{"compound": "InIrO4(001) surface", "space_group": "#14", "system": "13.1 Å slab", "method": "TASK", "work function φ [eV]": 5.52}
{"compound": "NiPt2Y3", "space_group": "#11", "method": "HSE", "average DOS within approximately ±0.4 eV of the Fermi level [states/eV per atom]": 0.531}
{"compound": "Rb3As2(110) surface", "space_group": "#15", "system": "18.9 Å slab", "method": "HISS", "remark": "doubtful: it includes the strain energy of another functional's geometry", "surface energy per unit area [J/m²]": 0.15}
{"compound": "CoIn6Bi2", "space_group": "P-62m", "system": "(10-10) surface, 13.8 Å film", "method": "HSE", "average DOS within approximately ±0.2 eV of the Fermi level [states/eV per atom]": 0.388}
{"compound": "In2Au3Pd(100) surface", "space_group": "#12", "system": "17.8 Å slab", "method": "HSE", "remark": "doubtful: it includes the strain energy of another functional's geometry", "surface energy per unit area [J/m²]": 0.99}
{"compound": "CaCu4P2", "space_group": "R-3m", "system": "Pb substituting for Cu (6-fold site), 1 in 16", "method": "LDA", "average DOS within approximately ±0.4 eV of the Fermi level [states/eV per atom]": 0.188}
{"compound": "magnesium peroxide", "space_group": "#205", "system": "point defect Lu_Mg, 1-in-16 replacement", "method": "r²SCAN", "net magnetic moment of the simulation cell (spin only) [μB]": 1, "highest spin moment of any atom [μB]": 0.077}
{"compound": "Al2Bi2BaO7", "space_group": "#155", "system": "point defect Ge_Bi, 1-in-8 replacement", "method": "r2SCAN+D3(BJ)-ATM", "energy of substitution [eV]": -0.20}
{"compound": "GeSiC", "space_group": "#8", "system": "neutral point defect Vac_Si (next to 1 C), 36-atom supercell", "method": "GGA-PBEsol", "average DOS within approximately ±0.4 eV of the Fermi level [states/eV per atom]": 0.149}
{"compound": "AuAsTe", "space_group": "P21/c", "system": "(001) surface, 12.9 Å film", "method": "GGA-PBEsol", "average nearest-neighbour interatomic distance [Å]": 2.532, "film thickness (nucleus to nucleus) [Å]": 10.90, "minimum atomic pair distance r_min [Å]": 2.448}
{"compound": "Ni2YbP2(100) surface", "space_group": "#139", "system": "7.7 Å slab", "method": "HSE", "work function φ [eV]": 3.98}
{"compound": "PtRuP", "system": "thin (110)-oriented layer, with a thickness of about 8 Å", "method": "v2-sregTM", "work function φ [eV]": 4.83}